Computed values

DD-PBE0 predicts that Ca1 Cs2 S2 [Ibam] (on the lattice of Cs2CaSe2) has a calculated minimum direct energy gap of 4.550 eV.